{"formula": "Mn3Ni2Si", "sg": "No. 227", "xc": "DFT-r2SCAN", "E_f [eV per atom]": -0.41}
{"formula": "LaMg12", "sg": "No. 139", "xc": "DFT-r2SCAN", "reflectance dip wavelength [nm]": 520, "reflectivity at the dip [%]": 74}
{"formula": "La4Sn2Bi", "sg": "I-42d", "xc": "DFT-r2SCAN", "volume [Å³/atom]": 34.2}
{"formula": "Zn2(SeO3)F2", "sg": "No. 62", "xc": "DFT-r2SCAN", "stiffness matrix element C44 [GPa]": 37.7, "stiffness matrix element C55 [GPa]": 36.9, "stiffness matrix element C66 [GPa]": 47.4}
{"formula": "BaPtIn5", "sg": "No. 123", "xc": "DFT-r2SCAN", "electronic DOS at the Fermi energy [per eV per atom]": 0.35}
{"formula": "C13H18ClNO", "sg": "No. 2", "xc": "r2SCAN+rVV10", "a-axis electron effective mass [m0]": 1.8}
{"formula": "K2BaSbF", "sg": "No. 123", "xc": "r2SCAN+rVV10", "density of states effective mass for electrons [m0]": 0.32, "conduction band effective density of states Nc at room temperature [cm⁻³]": 4.6e+18, "E_CB2 − E_CB1 [eV]": 0.79, "mh* [m0]": 0.33, "hole density-of-states effective mass [m0]": 0.80, "effective valence band density of states (300 K) [cm⁻³]": 1.8e+19}
{"formula": "NiCoSe4", "sg": "No. 14", "xc": "DFT-r2SCAN", "mean Ni Bader volume [Å³]": 11.5, "mean Co Bader volume [Å³]": 11.1, "mean Se Bader volume [Å³]": 20.8}
{"formula": "Ca2Pt4AlGe3", "sg": "P-4m2", "xc": "DFT-r2SCAN", "Ca-3d N(EF) per eV per Ca atom": 0.41, "Pt-5d N(EF) per eV per Pt atom": 0.48, "Al-3p N(EF) per eV per Al atom": 0.41, "Ge-4s N(EF) per eV per Ge atom": 0.040, "Ge-4p N(EF) per eV per Ge atom": 0.52}
{"formula": "Ba2LaO3", "sg": "No. 71", "xc": "DFT-r2SCAN", "B0 [GPa]": 88}
{"formula": "RbCaScCl6", "sg": "P-31c", "xc": "r2SCAN+rVV10", "density of states effective mass for electrons [m0]": 31, "conduction band effective density of states Nc at room temperature [cm⁻³]": 4.3e+21, "E_CB2 − E_CB1 [eV]": 0.00, "mh* [m0]": 14, "hole density-of-states effective mass [m0]": 18, "effective valence band density of states (300 K) [cm⁻³]": 1.9e+21}
{"formula": "Fe6IrPt", "sg": "P4/mmm", "xc": "DFT-r2SCAN", "mean Fe Bader volume [Å³]": 11.0, "mean Ir Bader volume [Å³]": 18.4, "mean Pt Bader volume [Å³]": 18.6}
{"formula": "Nd3NiAlS7", "sg": "No. 173", "xc": "DFT-r2SCAN", "mean Nd Bader volume [Å³]": 18.7, "mean Ni Bader volume [Å³]": 10.6, "mean Al Bader volume [Å³]": 4.9, "mean S Bader volume [Å³]": 27.2}
{"formula": "W2Si", "sg": "No. 140", "xc": "DFT-r2SCAN", "reflectance (λ = 450 nm) [%]": 53, "reflectance (λ = 550 nm) [%]": 52, "reflectance (λ = 633 nm) [%]": 51, "reflectance (λ = 650 nm) [%]": 52}
{"formula": "BaNiIrGa", "sg": "R3m", "xc": "DFT-r2SCAN", "imaginary part of the interband dielectric function at 0.5 eV": 54, "imaginary part of the interband dielectric function at 0.75 eV": 47, "imaginary part of the interband dielectric function at 1 eV": 44, "imaginary part of the interband dielectric function at 1.25 eV": 22, "imaginary part of the interband dielectric function at 1.5 eV": 18, "imaginary part of the interband dielectric function at 2 eV": 14}
{"formula": "YPdAg", "sg": "No. 107", "xc": "DFT-r2SCAN", "imaginary part of the interband dielectric function at 3 eV": 9.1, "imaginary part of the interband dielectric function at 5 eV": 11}